DFT results

crystal; symmetry; case; functional; remark; result
C; Fd-3m; interstitial Mn, in the lowest form on its migration path; HSE06 hybrid DFT; "a doubtful electronic state; the same calculation in r2SCAN missed its lab check"; "relaxation volume of the defect with charge +1, electron chemical potential at the VBM 14.9 Å³; ΔV_rel (q = +1, EF = EC) 15.8 Å³"
AlN(0001) with three NH2 and one NH3 per four outermost Al atoms, one on each; -; "surface N atom (bonded to 2 H and N; accepting an H bond from N, donating an H bond to F; 1.1 Å above the adsorbate-free surface's top heavy atom) beside reacted F2 (split into HF (with H from the slab, with no bond to the surface) and F (on Al)), coverage 1.00 per nm²"; PBEsol ΔSCF on r²SCAN+rVV10 geometries; "its lab check passed, but had no case like this; the slab has an unscreened polarization field; the slab's own field lowers the top's lines by roughly 0.55 eV against the substrate's; other products may be lower"; "N 1s XPS binding energy referred to the vacuum level of the surface before adsorption and calibrated to a single measured peak 404.33 eV; nitrogen 1s core-electron binding energy shift (ΔCEBE) from the same level in the substrate 3.48 eV"
the gas-phase reaction Co(CO)2(NO)(PMe3) → Co(CO)(NO)(PMe3) + CO; -; -; a collision-limit estimate on ωB97M(2)//PBE0-D3(BJ); "not checked against measurements; the functionals disagree widely; far from the other functionals"; "maximum possible log10 k∞ at 200 °C, k∞ in s⁻¹ -13.7; maximum possible log10 k∞ at 300 °C, k∞ in s⁻¹ -8.0; maximum possible log10 k∞ at 400 °C, k∞ in s⁻¹ -4.1"
Mo native oxide, modeled as a-MoO3 with 4.1 OH/nm²; -; "reaction O-H* + Ru(tmm)(CO)3 → O-Ru(CO)3(tmm·H)* (Ru(tmm)(CO)3 = tricarbonyl(trimethylenemethane)ruthenium) at a full inhibitor layer of (dimethylamino)trimethylsilane (bound by SiMe3(NMe2) + H* → SiC3H9* + C2H7N; 2.7 per nm²), less one molecule per cell,, 1.46 nm² cell, gas at 10 Pa"; transition-state theory on optB88-vdW//r²SCAN+rVV10; "not checked against measurements; a structure isn't fully relaxed; from a constrained structure, not a true saddle; one patch of a glass that a learned potential made; with estimated vibrations"; "activation energy for reaction out of the adsorbed state from the Arrhenius equation at 250 °C 0.67 eV; log k (base 10, k in s⁻¹) for the surface reaction from the adsorbed state at 250 °C 6.7; lg(rf / s⁻¹) per site, reverse reaction excluded, T = 250 °C 3.1"
the gas-phase reaction PEt2 → PEt + Et; -; -; ωB97M(2)//PBE0-D3(BJ); -; bond dissociation energy at 298 K (as an enthalpy) 278.3 kJ mol⁻¹
amorphous InGaZnO4 with 6.9 OH groups/nm²; -; "C atom (in a molecule with no bond to the surface; bonded to 3 H and C; one of 2 alike) of intact adsorbed Ru(EtCp)2, coverage 0.86 per nm²"; PBEsol ΔSCF on r²SCAN+rVV10 geometries; "not checked against measurements; one small patch, and a learned potential made the glass; the surface is metastable, as it has a lower form"; core-level C 1s binding-energy shift (relative to C bonded to 3 H and C in gaseous Ru(EtCp)2) -0.84 eV
Si(001)-(2×1):H at an in-plane strain of +3.0%; -; "reaction H* + H* → H2(g) (recombinative desorption; both atoms leave one Si atom) with both atoms from the first of two neighbouring top atoms that aren't dimerised (SiH-H and SiH-H), 2.51 nm² cell"; HSE06-D3(BJ)//r²SCAN+rVV10; not checked against measurements; "reaction energy to the separated products 1.83 eV; surface reaction energy excluding product desorption 1.85 eV"
gas-phase reaction SiMe3I → SiMe2I + Me; -; -; ωB97M-V//PBE0-D3(BJ); -; "bond dissociation energy at 298 K (as an enthalpy) 389.0 kJ mol⁻¹; ΔG_rxn at 298 K and 1 bar 337 kJ mol⁻¹; ΔG_rxn at 500 K and 1 bar 302 kJ mol⁻¹; ΔG_rxn at 700 K and 1 bar 267 kJ mol⁻¹"
(0001) face of alpha-quartz SiO2 bearing 9.7 fluorine atoms per square nanometer; -; "etch step (*O)SiF3 + CF2(g) → SiF3-CF2-*O (CF2 inserting into the Si-O back bond; once the site has reacted with 1 HF), 1.44 nm² cell"; r²SCAN+rVV10; -; "equilibrium length of the product's new Si-C bond 1.92 Å; equilibrium length of the product's new O-C bond 1.34 Å"
amorphous In-Ga-Zn oxide (In:Ga:Zn = 2:2:1); -; "O atom (bonded to 4 In; 3.74 Å from the defect) at interstitial H (charge +1; as a hydroxyl; nearest metals Zn at 2.5 Å, Zn at 2.6 Å, Ga at 2.7 Å, In at 2.7 Å and In at 2.9 Å)"; LAK on r²SCAN geometries; "such values missed their lab check; a learned potential made the glass"; electric quadrupole coupling constant C_Q of the O-17 nucleus -2.00 MHz
LaLuO3 crystallized in a perovskite lattice; -; (001) film at -1% biaxial strain, space group P21/m, pseudocubic axes a ≤ b; r²SCAN+rVV10; not checked against measurements; "unit cell parameter a 4.109 Å; b lattice parameter 4.109 Å; length of lattice vector c 4.186 Å; volume per f.u. 70.64 Å³; mean octahedron–anion–octahedron bond angle 143.0 degrees; largest departure of a unit-cell angle from 90° 1.7 degrees"
Re at the Σ7 (21-30)[0001] symmetric tilt grain boundary in hcp Ru; -; substituting on the most compressed Ru site, one solute atom per 0.61 nm²; r2SCAN meta-GGA; this method missed its lab check; segregation energy from substitutional solution in bulk ruthenium (negative when the solute is bound) -0.08 eV